First-principles data

reaction Mo(PhMe)2* → Mo(cyclo[C(CH2)CHCHCHCHCH])(PhMe)* + H* on Mo(110) precovered with 9.1 NH per nm², periodic surface cell of 1.75 square nanometres | harmonic transition-state theory on optB88-vdW//rev-vdW-DF2 (remark: the same calculation in rev-vdW-DF2 missed its lab check on clean surfaces' barriers; the layer has a lower arrangement that the search missed; the barrier may be too high, as the path starts above the reactants' lowest state; the layer rearranges into a higher form than its reference, and a lower one may exist; may be too fast, as any rise to the separated fragments isn't counted) | log10 of the forward rate constant in s⁻¹ at 200 °C 4.6 | log10 of the forward rate constant in s⁻¹ at 300 °C 6.1 | log10 of the forward rate constant in s⁻¹ at 400 °C 7.2
reaction Al(Me-amd)Cl* → AlCl* + Me-amd* on Al/Cu-terminated θ-CuAl2(101), Me-amd: N,N'-dimethylacetamidinate | harmonic transition-state theory on rev-vdW-DF2 (remark: this method missed its lab check on barriers; the surface itself rearranges; DFT didn't follow the whole path) | log10 of the forward rate constant in s⁻¹ at 200 °C 6.5 | log10 of the forward rate constant in s⁻¹ at 300 °C 7.3 | log10 of the forward rate constant in s⁻¹ at 400 °C 7.9 | lg(k_rev/s⁻¹) at 300 °C, site-normalised, unit coverages 10.4
reaction Si3H8* → SiH3SiH2SiH2* + H* on Si-terminated PtSi(011) (axes b < a < c) precovered with 3.8 CH2CHCH2 per nm², periodic surface cell of 1.58 square nanometres | harmonic transition-state theory on RPBE//rev-vdW-DF2 (remark: the saddle has no imaginary mode on a rigid slab; the reactant is unbound in this method, so this means little) | log10 of the forward rate constant in s⁻¹ at 200 °C -4.0 | log10 of the forward rate constant in s⁻¹ at 300 °C -1.4 | log10 of the forward rate constant in s⁻¹ at 400 °C 0.4
the reaction Rh(C2H4)2(acac)* + O* → Rh(CH3C(O)CHC(CH2)O)(C2H4)2* + OH* on Rh(111) precovered with 7.6 O per nm², 1.57 nm² cell, acac: acetylacetonate | harmonic transition-state theory on optB88-vdW//rev-vdW-DF2 (remark: the same calculation in rev-vdW-DF2 missed its lab check on clean surfaces' barriers; the layer has a lower arrangement that the search missed; the layer rearranges into a higher form than its reference, and a lower one may exist; the search may have missed a lower arrangement of the layer; may be too fast, as any rise to the separated fragments isn't counted) | 200 °C forward rate constant per site at unit coverages, log10(k/s⁻¹) -2.4 | 300 °C forward rate constant per site at unit coverages, log10(k/s⁻¹) 0.0 | 400 °C forward rate constant per site at unit coverages, log10(k/s⁻¹) 1.7
*Zr(CH3)Br3 + *H → *ZrBr3 + *CH4 on ZrAl3(110) (D0₂₃, Al-terminated) | harmonic transition-state theory on RPBE//rev-vdW-DF2 | 200 °C forward rate constant per site at unit coverages, log10(k/s⁻¹) 4.2 | 300 °C forward rate constant per site at unit coverages, log10(k/s⁻¹) 5.8 | 400 °C forward rate constant per site at unit coverages, log10(k/s⁻¹) 7.0 | lg(k_rev/s⁻¹) at 300 °C, site-normalised, unit coverages 2.5
reaction Co(iPr-dad)2* → Co(CH3CH(CH3)NCHCNCH(CH3)CH3)(iPr-dad)* + H* on Si-terminated CoSi2(111) precovered with 0.7 iPr-dad per nm², 1.49 nm² cell, iPr-dad: 1,4-diisopropyl-1,4-diazabutadiene | harmonic transition-state theory on r2SCAN+rVV10//rev-vdW-DF2 (remark: the same calculation in rev-vdW-DF2 missed its lab check on clean surfaces' barriers; may be too fast, as any rise to the separated fragments isn't counted) | log10 of the forward rate constant in s⁻¹ at 200 °C -1.1 | log10 of the forward rate constant in s⁻¹ at 300 °C 1.0 | log10 of the forward rate constant in s⁻¹ at 400 °C 2.5
the reaction HCHO* → CH2* + O* on Ru(0001) precovered with 1.3 PhEt per nm², 1.59 nm² cell, PhEt: ethylbenzene | harmonic transition-state theory on optB88-vdW//rev-vdW-DF2 (remark: the same calculation in rev-vdW-DF2 missed its lab check on clean surfaces' barriers) | log10 of the forward rate constant in s⁻¹ at 200 °C 3.5 | log10 of the forward rate constant in s⁻¹ at 300 °C 5.2 | log10 of the forward rate constant in s⁻¹ at 400 °C 6.4 | lg(k_rev/s⁻¹) at 300 °C, site-normalised, unit coverages -4.0
reaction AlH3(N(CH3)3)* → AlH3* + N(CH3)3* on Al/Ni-terminated NiAl(110) precovered with 2.4 dmap per nm², 1.64 nm² cell, dmap: 1-dimethylamino-2-propoxide | harmonic transition-state theory on RPBE//rev-vdW-DF2 (remark: the layer has a lower arrangement that the search missed; the barrier may be far too high, as the path may not begin at the reactant's lowest pose; may be too fast, as any rise to the separated fragments isn't counted) | log10 of the forward rate constant in s⁻¹ at 200 °C -2.3 | log10 of the forward rate constant in s⁻¹ at 300 °C 0.3 | log10 of the forward rate constant in s⁻¹ at 400 °C 2.1
reaction Ir(MeCp)(cod)* → Ir(MeCp)* + cod* on Ir(211) precovered with 7.7 CO per nm², 1.82 nm² cell, cod: 1,5-cyclooctadiene | harmonic transition-state theory on optB88-vdW//rev-vdW-DF2 (remark: the same calculation in rev-vdW-DF2 missed its lab check on clean surfaces' barriers; a lower path may have been missed; DFT didn't follow the whole path; may be too fast, as any rise to the separated fragments isn't counted) | log10 of the forward rate constant in s⁻¹ at 200 °C -3.7 | log10 of the forward rate constant in s⁻¹ at 300 °C -0.9 | log10 of the forward rate constant in s⁻¹ at 400 °C 1.1 | log10 of the reactive sticking probability at 300 °C, assuming no blocking by the layer -7.7
CH2CH* dissociation into CH2* and CH* on the Al/Ru-terminated RuAl(110) surface | harmonic transition-state theory on optB88-vdW//rev-vdW-DF2 (remark: the same calculation in rev-vdW-DF2 missed its lab check on barriers) | log10 of the forward rate constant in s⁻¹ at 200 °C 2.9 | log10 of the forward rate constant in s⁻¹ at 300 °C 4.8 | log10 of the forward rate constant in s⁻¹ at 400 °C 6.1 | lg(k_rev/s⁻¹) at 300 °C, site-normalised, unit coverages 2.2
reaction (Cp)* → cyclo[CCHCHCHCH]* + H* on Mo/Si-terminated tetragonal MoSi2(110) | harmonic transition-state theory on RPBE//rev-vdW-DF2 | log10 of the forward rate constant in s⁻¹ at 200 °C 5.9 | log10 of the forward rate constant in s⁻¹ at 300 °C 7.4 | log10 of the forward rate constant in s⁻¹ at 400 °C 8.4 | lg(k_rev/s⁻¹) at 300 °C, site-normalised, unit coverages 6.1
the reaction CH3N(CH3)CHC(CH2)O* → CH3N(CH2)CHC(CH2)O* + H* on Ni/Si-terminated NiSi(010) (axes b < a < c) | harmonic transition-state theory on r2SCAN+rVV10//rev-vdW-DF2 (remark: the same calculation in rev-vdW-DF2 missed its lab check on barriers) | log10 of the forward rate constant in s⁻¹ at 200 °C 0.8 | log10 of the forward rate constant in s⁻¹ at 300 °C 3.1 | log10 of the forward rate constant in s⁻¹ at 400 °C 4.7 | lg(k_rev/s⁻¹) at 300 °C, site-normalised, unit coverages -2.1
cleavage of one H atom from adsorbed CH2C to form CHC* and H* on the Sc/Si termination of ScSi(010) (axes chosen so that c < a < b) | harmonic transition-state theory on RPBE//rev-vdW-DF2 | log10 of the forward rate constant in s⁻¹ at 200 °C 4.0 | log10 of the forward rate constant in s⁻¹ at 300 °C 5.6 | log10 of the forward rate constant in s⁻¹ at 400 °C 6.7 | lg(k_rev/s⁻¹) at 300 °C, site-normalised, unit coverages 5.5
reaction SiH3N(CH3)2* → N(CH3)2* + SiH3* on Si-terminated MnP-type RhSi(011) (axes b < a < c) precovered with 7.6 Cl per nm², periodic surface cell of 1.58 square nanometres | harmonic transition-state theory on rev-vdW-DF2 (remark: this method missed its lab check on clean surfaces' barriers; the layer rearranges into a higher form than its reference, and a lower one may exist; may be too fast, as any rise to the separated fragments isn't counted) | log10 of the forward rate constant in s⁻¹ at 200 °C 8.4 | log10 of the forward rate constant in s⁻¹ at 300 °C 9.2 | log10 of the forward rate constant in s⁻¹ at 400 °C 9.7
Si3H8* → SiH3SiH2SiH2* + H* on tetragonal WSi2(112), Si-terminated, 9.6 CO nm⁻² precoverage, periodic surface cell of 1.24 square nanometres | harmonic transition-state theory on r2SCAN+rVV10//rev-vdW-DF2 (remark: the same calculation in rev-vdW-DF2 missed its lab check on clean surfaces' barriers; the surface itself rearranges; the layer rearranges into a lower form than its reference; the layer has a lower arrangement that the search missed; counts from the reactant's rearranged layer; the top may be too high, as its layer is in a higher form than the reactant's; the search may have missed a lower arrangement of the layer; may include a further rebuilding of the surface; the layer is metastable; only an estimate, as no saddle converged) | log10 of the forward rate constant in s⁻¹ at 200 °C -4.7 | log10 of the forward rate constant in s⁻¹ at 300 °C -1.7 | log10 of the forward rate constant in s⁻¹ at 400 °C 0.4
surface decomposition of CH3CCH* to CH2CCH* + H* on the Al termination of Ni2Al3(10-11) | harmonic transition-state theory on RPBE//rev-vdW-DF2 | log10 of the forward rate constant in s⁻¹ at 200 °C 1.2 | log10 of the forward rate constant in s⁻¹ at 300 °C 3.2 | log10 of the forward rate constant in s⁻¹ at 400 °C 4.6 | lg(k_rev/s⁻¹) at 300 °C, site-normalised, unit coverages 2.0 | log10 of the reactive sticking coefficient at 300 °C 0.0
the reaction HfF2* → HfF* + F* on Hf/N-terminated HfN(100) | harmonic transition-state theory on r2SCAN+rVV10//rev-vdW-DF2 (remark: the same calculation in rev-vdW-DF2 missed its lab check on barriers) | log10 of the forward rate constant in s⁻¹ at 200 °C -5.6 | log10 of the forward rate constant in s⁻¹ at 300 °C -2.4 | log10 of the forward rate constant in s⁻¹ at 400 °C -0.1 | lg(k_rev/s⁻¹) at 300 °C, site-normalised, unit coverages 4.1
formation of Mo(PF3)3* and N* from MoN(PF3)3* on the Mo/N-terminated β-Mo2N(001) slab | harmonic transition-state theory on r2SCAN+rVV10//rev-vdW-DF2 (remark: the same calculation in rev-vdW-DF2 missed its lab check on barriers; the program warned about an electronic state) | log10 of the forward rate constant in s⁻¹ at 200 °C 11.6 | log10 of the forward rate constant in s⁻¹ at 300 °C 11.9 | log10 of the forward rate constant in s⁻¹ at 400 °C 12.1
the reaction CH3Br* → CH3* + Br* on Si-terminated ZrSi2(021) (axes c < a < b) | harmonic transition-state theory on optB88-vdW//rev-vdW-DF2 (remark: the same calculation in rev-vdW-DF2 missed its lab check on barriers) | log10 of the forward rate constant in s⁻¹ at 200 °C 6.1 | log10 of the forward rate constant in s⁻¹ at 300 °C 7.3 | log10 of the forward rate constant in s⁻¹ at 400 °C 8.1 | lg(k_rev/s⁻¹) at 300 °C, site-normalised, unit coverages -12.2 | log10 of the reactive sticking coefficient at 300 °C -3.0
CH3C(CH2)(CH3)N* scission to CH3C(CH2)CH3* + N* on Si-terminated Mo3Si (110) precovered by 14.8 N nm⁻², periodic surface cell of 1.35 square nanometres | harmonic transition-state theory on optB88-vdW//rev-vdW-DF2 (remark: the same calculation in rev-vdW-DF2 missed its lab check on clean surfaces' barriers; the surface itself rearranges; the layer rearranges into a lower form than its reference; the layer has a lower arrangement that the search missed; counts from the reactant's rearranged layer; the top may be too high, as its layer is in a higher form than the reactant's; may include a further rebuilding of the surface; no saddle, and the path may rise further) | log10 of the forward rate constant in s⁻¹ at 200 °C -3.7 | log10 of the forward rate constant in s⁻¹ at 300 °C -0.6 | log10 of the forward rate constant in s⁻¹ at 400 °C 1.6 | lg(k_rev/s⁻¹) at 300 °C, site-normalised, unit coverages 10.9
N2H4* → NH2NH* + H* on Pt(111) | harmonic transition-state theory on rev-vdW-DF2 (remark: this method missed its lab check on barriers) | log10 of the forward rate constant in s⁻¹ at 200 °C 5.1 | log10 of the forward rate constant in s⁻¹ at 300 °C 6.2 | log10 of the forward rate constant in s⁻¹ at 400 °C 7.0 | lg(k_rev/s⁻¹) at 300 °C, site-normalised, unit coverages 6.1 | log10 of the reactive sticking coefficient at 300 °C 0.0
decomposition of RuCl2* to RuCl* + Cl* on Ru/Si-terminated RuSi(110) in the CsCl structure type, preloaded with 14.4 Si/nm², periodic surface cell of 0.97 square nanometres | harmonic transition-state theory on r2SCAN+rVV10//rev-vdW-DF2 (remark: the same calculation in rev-vdW-DF2 missed its lab check on clean surfaces' barriers; the surface itself rearranges; an adsorbed state may be short-lived; the saddle has no imaginary mode on a rigid slab; a lower path, on which other bonds change too, may exist) | log10 of the forward rate constant in s⁻¹ at 200 °C 6.3 | log10 of the forward rate constant in s⁻¹ at 300 °C 7.4 | log10 of the forward rate constant in s⁻¹ at 400 °C 8.1